crystal  symmetry  case  method  remark  result
interstitial H in amorphous InGaZnO4 of low density (5.53 g/cm³)  -  168-atom sample no. 7  HISS + transition-state theory with r²SCAN prefactors  a learned potential made the glass; the activation energy is too high, to judge by measurements  activation energy of the defect's diffusivity (charge +1, 100 to 400 °C) 1.34 eV; log10 of the diffusivity's Arrhenius prefactor in cm²/s (charge +1, 100 to 400 °C) -1.2
Ru  P63/mmc  solute Ag on the (0001) surface, unreconstructed, with the A step (close-packed, with a square microfacet), on the vicinal (01-19) surface with terraces 10.5 Å wide on average, between A and B steps in turn, one Ag per 8.1 Å of step  RPBE on rescaled PBEsol geometries  not checked against measurements; a single point with large forces left, so relaxing it would change the energy  binding energy to the step (from its best terrace site to its best step site, positive if it gathers at steps) 0.46 eV; change in the step energy per length (on moving the Ag from the terrace to the step) -57 meV/Å; log10 of the ratio of its best step site's occupancy to its best terrace site's (dilute Boltzmann estimate at 25 °C) 7.9; log10 of the ratio of its best step site's occupancy to its best terrace site's (dilute Boltzmann estimate at 200 °C) 5.0; log10 of the ratio of its best step site's occupancy to its best terrace site's (dilute Boltzmann estimate at 400 °C) 3.5
titanium silicide (TiSi2)  Fddd  C54-type structure, setting with b < a < c, sheared along [100] on the (001) plane, remaining stresses relaxed to zero  r²SCAN  -  true shear stress (at 21% shear strain) 15.6 GPa; true shear stress (at 24.5% shear strain) 16.3 GPa; true shear stress (at 26.2% shear strain) 15.9 GPa; true shear stress (at 28% shear strain) 15.1 GPa
clean Cu(111) surface  -  Cl atom (bonded to 3 Cu of the surface; one of 3 alike) of reacted PCl3 (split into P (on Cu) and 3 × Cl (on Cu)), θ = 1.14 nm⁻²  r²SCAN+rVV10  other products may be lower  shortest bond length Cl-Cu (to the surface) 2.32 Å; longest bond length Cl-Cu (to the surface) 2.40 Å; height above the adsorbate-free surface's top heavy atom 1.9 Å
pair of neutral Be and Mg atoms in vacuum  -  different orbitals for different spins, lowest state found  scalar-relativistic r²SCAN  -  expectation value of S² (0.25 Å apart) 2.05; expectation value of S² (0.3 Å apart) 2.55; expectation value of S² (0.35 Å apart) 2.01; expectation value of S² (0.4 Å apart) 2.01; expectation value of S² (0.45 Å apart) 2.01; expectation value of S² (0.5 Å apart) 2.01
an N vacancy near the interface of SiO2 on Si3N4  -  0.7 Å into the amorphous Si3N4 from interface 1, at a site bonded to 3 Si  TASK  one site in one model; the defect moves or rebonds away from this site; the same calculation in HSE06 missed its lab check  effective correlation energy U (charge 0) -0.09 eV
single Ti-for-W substitution in the uppermost atomic plane of W(110)  -  -  rev-vdW-DF2  -  height of Ti above the clean surface's top atoms 0.11 Å; displacement of Ti from the lattice site 0.11 Å; distance from Ti to the nearest W 2.78 Å; Bader charge of Ti 1.01 e; largest displacement of a host atom 0.04 Å
WRh3  P63/mmc  -  r²SCAN + spin-orbit coupling + Boltzmann transport  the same calculation in r2SCAN missed its lab check  phonon-limited resistivity at 295 K (along a) 24.0 μΩ cm; phonon-limited resistivity at 295 K (along c) 20.3 μΩ cm; phonon-limited resistivity at 295 K (averaged over directions) 22.6 μΩ cm
dissociation step *SiBr(CH3)3 → *SiBr(CH3)2 + *CH3 on the (110) facet of Mo  -  -  rev-vdW-DF2  not checked against measurements  reaction energy (each species adsorbed separately) 0.76 eV
amorphous In-Zn oxide (In:Zn = 1:1)  -  O atom (bonded to 3 In; 2.07 Å from the defect) at interstitial H (charge +1; as a hydroxyl; nearest metals Zn at 2.3 Å, Zn at 2.5 Å, In at 2.7 Å, Zn at 2.7 Å and In at 2.9 Å)  r²SCAN  not checked against measurements; a learned potential made the glass; includes a lasting rearrangement of the glass; without the cell's charged background, about 0.2 eV higher per unit of positive charge; with the core hole its sign may differ  initial-state O 1s binding-energy shift (relative to its element's mean in the defect-free film) 0.06 eV; initial-state O 1s binding-energy shift (relative to the same atom without the defect) -0.02 eV
Mo(CO)6 on a Ge(100)-(2×1) slab whose dimer atoms each carry one Cl  -  0.78 intact molecules per nm²  r²SCAN+rVV10  not checked against measurements  adsorption energy (negative if bound) -0.49 eV
reaction Al(iPr-amd)I* → Al(iPr-amd)* + I* on Al/Co-terminated CoAl(110)  -  iPr-amd: N,N'-diisopropylacetamidinate  rev-vdW-DF2  this method missed its lab check; a bond is so stretched that an adsorbate may be little more than its pieces  activation barrier from the adsorbed reactant 0.42 eV
magnesium oxide (MgO)  Fm-3m  substitutional N impurity at the O site (N_O), neutral charge state, 1 unpaired electron, defect concentration 1 × 10²⁰ cm⁻³  r²SCAN + T-matrix and Boltzmann transport  this method missed its lab check; leaves out scattering by the defect's spin or reorientation; the change in the bonds probably reaches beyond the atoms calculated  lattice thermal conductivity at 300 K (with only the defect's mass change) 53.7 W/(m K); lattice thermal conductivity at 300 K (with only the defect's force-constant change) 44.2 W/(m K)
amorphous HfO2 surface with OH at an areal density of 6.7 nm⁻²  -  C atom (bonded to 2 H and 2 C; one of 2 alike) of intact adsorbed butanal, θ = 0.84 nm⁻²  r²SCAN+rVV10  one small patch, and a learned potential made the glass; a bond of the surface opens  shortest bond length C-H 1.09 Å; longest bond length C-H 1.10 Å; bond length C-C 1.52 Å; height above the adsorbate-free surface's top heavy atom 0.6 Å
rock-salt HfN  Fm-3m  -  r²SCAN + Boltzmann transport with electron-phonon scattering  this method missed its lab check on Hall coefficients for a constant mean free path  ordinary weak-field Hall coefficient at 295 K (negative if electron-like) -1.34 ×10⁻¹⁰ m³/C; phonon-limited Hall mobility at 295 K 8.8 cm²/(V s)
pair of neutral Zn and Ta atoms in vacuum  -  different orbitals for different spins, lowest state found  scalar-relativistic Hartree-Fock  unlike r2SCAN's  net number of unpaired spins (0.8 Å apart) 5
(112)[1-10] symmetric tilt grain boundary in θ-CuAl2 doped with interstitial hydrogen  -  1.21 at/nm² of solute  r²SCAN  may include another fault beside the boundary; a lower structure may exist  shortest H-Al distance 1.67 Å; expansion normal to the boundary, relative to the clean one 0.04 Å
hydroxylated α-cristobalite SiO2(101) (single silanols, 4.9 OH/nm²)  -  band of the bend of CH bonded to two C and Hf (the highest in wavenumber of 5 such; 2 modes per cell) at the reacting site after the step O-H* + Hf(MeCp)2Me(OMe) → O-Hf(MeCp)2(OMe)* + CH4, 1.6 nm² surface cell  r²SCAN+rVV10  not checked against measurements; the product may have lower forms  infrared intensity (per cell, field normal to the surface) 2.4 km/mol
the aqueous reaction HF + GeH(OH)3 → H2 + GeF(OH)3  -  undissociated molecules at 1 mol/L in pure water, no explicit solvent  PBE0-D3(BJ)/SMD//B3LYP-D4  checked against only a few measurements; the continuum hydrates HF too weakly  Gibbs energy of reaction at 25 °C -30.9 kJ/mol
gas-phase reaction ZnCp2 → ZnCp + Cp  -  -  a collision-limit estimate on ωB97M(2)//PBE0-D3(BJ)  not checked against measurements  log10 of an upper bound on the high-pressure rate constant in s⁻¹ (200 °C) -9.4; log10 of an upper bound on the high-pressure rate constant in s⁻¹ (300 °C) -4.4; log10 of an upper bound on the high-pressure rate constant in s⁻¹ (400 °C) -1.0
rutile TiO2 with 4 Ga for Ti and 2 O vacancies in 8 formula units  -  lowest arrangement found, stress-free, space group P1, the ideal rutile cell's axes a ≤ b, single domain at 0 K and fixed strain  DFT-LDA  the same calculation in r2SCAN+rVV10 missed its lab check; the rutile cell is probably only metastable; undoped rutile TiO2 comes out much too soft  permittivity between fields of ±1 MV/cm (along a) 30.3; polarization induced by 1 MV/cm (along a, in the stiffer sense) 2.53 μC/cm²; energy density stored at 1 MV/cm (along a, in the stiffer sense) 1.25 J/cm³; polarization induced by 1 MV/cm (along a, in the softer sense) 2.66 μC/cm²; energy density stored at 1 MV/cm (along a, in the softer sense) 1.35 J/cm³
bare anatase TiO2(101) slab  -  ordered monolayer of the thiol C12H23F3S (R-SH → RS* + H*, R = 12,12,12-trifluorododecyl, H* on a surface anion), grafting density 2.58 molecules/nm², 1 per simulation cell  r²SCAN+rVV10 on rev-vdW-DF2 geometries  not checked against measurements; protons moved, so the layer isn't quite the equation's product  reaction energy per molecule (from the uncoated surface and the gas, negative if favourable) -1.93 eV
the gas-phase protolysis MoH2Cp2 + N2H4 → MoH2(NH2NH)Cp + CpH  -  -  transition-state theory with Eckart tunneling on PBE0-D3(BJ)//ωB97X-D3(BJ)  the same calculation in ωB97M-V missed its lab check on rates  log10 of the rate constant in cm³ molecule⁻¹ s⁻¹ (100 °C, high-pressure limit) -35.6; log10 of the rate constant in cm³ molecule⁻¹ s⁻¹ (200 °C, high-pressure limit) -31.1; log10 of the rate constant in cm³ molecule⁻¹ s⁻¹ (300 °C, high-pressure limit) -28.2; log10 of the rate constant in cm³ molecule⁻¹ s⁻¹ (400 °C, high-pressure limit) -26.0
gaseous ScCl2(NCO)⁺  -  doublet, cation of: dichloro(isocyanato)scandium  ωB97X-D3(BJ)  -  zero-point energy 0.385 eV; lowest harmonic wavenumber 25 cm-1; highest harmonic wavenumber 1983 cm-1